Calculated properties

| formula | symmetry | system | theory | result |
|---|---|---|---|---|
| Bi2OsO6 | P42/mnm | - | r2SCAN | density 8.73 g/cm³; energy above competing phases 87 meV/atom; cohesive energy 4.46 eV/atom; states at Fermi level 0.25 per eV per atom |
| orthorhombic Cu3PSe2S2 | Pmn21 | - | HSE06 | energy of formation -0.32 eV/atom |
| trigonal PbGe2O6 | P-31m | - | r2SCAN+rVV10 | volume 10.7 Å³/atom |
| LiCuAl | Imma | - | r2SCAN | net moment 0.00 μB/atom |
| rhombohedral Y5Ce3O13 | R-3 | - | r2SCAN | bulk modulus 152 GPa |
| TiSn2O4 | P42/mbc | - | r2SCAN | net moment 0.00 μB/atom |
| trigonal Be4LiNa3Sb4 | P-3m1 | (0001) surface | r2SCAN+rVV10 | ionization energy 3.57 eV |
| monoclinic Sn3Zn2CdN6 | P21 | - | HSE06 | calculated least direct gap 1.01 eV; calculated band gap with spin-orbit coupling 1.01 eV |